Simulation summary

PET-OMat-S (machine-learned potential) gives GdAgIn (P-62m) a formation energy from the elements of -0.43 eV atom⁻¹.
r2SCAN gives MgCu2In2S5 (Cm, No. 8) a formation energy from the elements of -0.83 eV atom⁻¹.
LDA gives SrSc2In3 (P4/mmm) (remark: doubtful: it includes the strain energy of another functional's geometry) a formation energy from the elements of -0.49 eV atom⁻¹.
r2SCAN gives Au2Sb (P6_3/mmc, No. 194) a formation energy from the elements of 0.03 eV atom⁻¹.
SevenNet-l3i5 (machine-learned potential) predicts that La2YLuO4Te2 (Amm2) has a formation energy from the elements of -2.97 eV atom⁻¹.
WC predicts that Zn2MgCdS3Se (Pm) has a formation energy from the elements of -0.88 eV atom⁻¹.
vdW-DF3-opt1 predicts that SrPtCuGa2 (P4/nmm, No. 129) has a formation energy from the elements of -0.62 eV atom⁻¹.
mBEEF gives SrGa4O7 (C2/c, No. 15) (remark: doubtful: it includes the strain energy of another functional's geometry) a formation energy from the elements of -2.36 eV atom⁻¹.
r²SCAN+D3(BJ) gives Ag2TlAlS4 (I-4, No. 82) (remark: doubtful: it includes the strain energy of another functional's geometry) a formation energy from the elements of -0.59 eV atom⁻¹.
PET-OMat-S (machine-learned potential) gives Cs2GeCl5I (I4mm, No. 107) a formation energy from the elements of -1.48 eV atom⁻¹.
r²SCAN+SOC predicts that MgLaAgIn (F-43m, No. 216) has a formation energy from the elements of -0.41 eV atom⁻¹.
MACE-MPA-0 (machine-learned potential) predicts that CaLaSi2 (Cmcm, No. 63) has a formation energy from the elements of -0.63 eV atom⁻¹.
SevenNet-l3i5 (machine-learned potential) predicts that Au3Sn4 (C2/m, No. 12) has a formation energy from the elements of -0.16 eV atom⁻¹.
Experimentally, RuSe2 (Pa-3) has a formation enthalpy of -175.3 kJ/mol, or -0.6056 eV/atom (298.15 K, weighted average of second- and third-law evaluations, selenium vapour pressure). rVV10 gives RuSe2 (ruthenium diselenide) (C2/m, No. 12) a formation energy from the elements of -0.30 eV atom⁻¹.
MACE-MPA-0 (machine-learned potential) predicts that Ba2SrZn3O6 (C2, No. 5) has a formation energy from the elements of -2.16 eV atom⁻¹.
r2SCAN gives Cu4ZnCdGe2S4Te4 (P1, No. 1) a formation energy from the elements of -0.36 eV atom⁻¹.
PBEsol predicts that Hf5ZrV2N8 (P4mm) has a formation energy from the elements of -1.65 eV atom⁻¹.
r2SCAN gives TiAuZn2 (F-43m) a formation energy from the elements of -0.28 eV atom⁻¹.
r2SCAN predicts that CsAu2F7 (C2/c, No. 15) has a formation energy from the elements of -1.65 eV atom⁻¹.
HSE06 predicts that Ba2MoWO6 (Fm-3m, No. 225) (remark: doubtful: it includes the strain energy of another functional's geometry) has a formation energy from the elements of -2.49 eV atom⁻¹.
PET-OMat-S (machine-learned potential) predicts that FePdNi3 (P-1, No. 2) has a formation energy from the elements of -0.03 eV atom⁻¹.
optPBE-vdW predicts that a 2D sheet of InAlS3 (C2/m, No. 12) (1L) has a formation energy from the elements of -0.85 eV atom⁻¹.
PBEsol gives In3Ga2PSb4 (Imm2, No. 44) a formation energy from the elements of -0.08 eV atom⁻¹.
PBEsol gives SrCaNF (R3m, No. 160) a formation energy from the elements of -2.00 eV atom⁻¹.
MS2 predicts that AgHgSI (Pmma) (remark: doubtful: it includes the strain energy of another functional's geometry) has a formation energy from the elements of -0.22 eV atom⁻¹.
LDA predicts that Li2InSbSe4 (I-4m2, No. 119) (remark: doubtful: it includes the strain energy of another functional's geometry) has a formation energy from the elements of -0.72 eV atom⁻¹.
rMS-RPBEl predicts that a 2D sheet of In7GaSe8 (R3m, No. 160) (1L) (remark: doubtful: it includes the strain energy of another functional's geometry) has a formation energy from the elements of -0.49 eV atom⁻¹.
PET-OMat-S (machine-learned potential) gives Mn2CoPd3Ni9 (Cm, No. 8) a formation energy from the elements of 0.04 eV atom⁻¹.
PBEsol predicts that Zr4GeC2S (P-6m2, No. 187) has a formation energy from the elements of -1.20 eV atom⁻¹.
HSE06 gives MoTaAs3 (C2/m, No. 12) (remark: doubtful: it includes the strain energy of another functional's geometry) a formation energy from the elements of -0.37 eV atom⁻¹.
HSE06 predicts that WRh8 (I4/mmm) has a formation energy from the elements of -0.21 eV atom⁻¹.
PET-OMat-S+D3(BJ) (machine-learned potential) gives MgCd3Ti4N8 (P1, No. 1) a formation energy from the elements of -0.91 eV atom⁻¹.